Computed values

## single Ga adatom on the Pt(111) surface
RPBE results
remark: the same calculation in r2SCAN+rVV10 missed its lab check on metal adatoms
adsorption energy from the free atom (negative if bound): -3.585 eV

## Mo/Au(111) (single adatom, 3% biaxial compression)
PBEsol results
remark: the same calculation in r2SCAN+rVV10 missed its lab check on metal adatoms; the adatom is metastable, as it's lower once it enters or rearranges the surface
adsorption energy from the free atom (negative if bound): -2.852 eV

## a single Hf adatom on monolayer MoTe2
rev-vdW-DF2 results
remark: the same calculation in r2SCAN+rVV10 missed its lab check on metal adatoms; the adatom is metastable, as it's lower once it enters or rearranges the surface
adsorption energy from the free atom (negative if bound): -1.985 eV

## single P adatom on the Mg(0001) surface
PBEsol results
remark: not checked against measurements
adsorption energy from the free atom (negative if bound): -4.131 eV

## a single Ag adatom on bare InAs(110)
PBEsol results
remark: the same calculation in r2SCAN+rVV10 missed its lab check on metal adatoms
adsorption energy from the free atom (negative if bound): -1.914 eV

## isolated Co adatom on Ru(0001) whose top layer contains Bi at a fraction of 1/4
r2SCAN+rVV10 results
remark: this method missed its lab check on metal adatoms; the adatom is metastable, as it's lower once it enters or rearranges the surface; the slab's magnetism may be an artefact; the clean slab's structure differs between functionals; the added element's arrangement is assumed
adsorption energy from the free atom (negative if bound): -3.560 eV

## a single Ir adatom on monolayer 1T-PtSe2
HSE06+D3(BJ)//r2SCAN+rVV10 results
remark: the same calculation in r2SCAN+rVV10 missed its lab check on metal adatoms; the adatom is metastable, as it's lower once it enters or rearranges the surface
adsorption energy from the free atom (negative if bound): -3.443 eV

## a single Hf adatom on bare TiN(111), ending in Ti
r2SCAN+rVV10 results
remark: this method missed its lab check on metal adatoms; the slab's magnetism may be an artefact
adsorption energy from the free atom (negative if bound): -5.529 eV

## a single Nb adatom on bare NiAl(110)
r2SCAN+rVV10 results
remark: this method missed its lab check on metal adatoms
adsorption energy from the free atom (negative if bound): -4.299 eV

## lone P ad-atom directly on MgO(100), with no layer in between
PBEsol results
remark: not checked against measurements
adsorption energy from the free atom (negative if bound): -1.465 eV

## a single Pd adatom on Ge(100)-(2×1), with one H on each dimer atom
rev-vdW-DF2 results
remark: the same calculation in r2SCAN+rVV10 missed its lab check on metal adatoms; the adatom is metastable, as it's lower once it enters or rearranges the surface
adsorption energy from the free atom (negative if bound): -3.048 eV

## a single Cr adatom on bare monoclinic ZrO2(-111)
PBEsol results
remark: the same calculation in r2SCAN+rVV10 missed its lab check on metal adatoms
adsorption energy from the free atom (negative if bound): -1.772 eV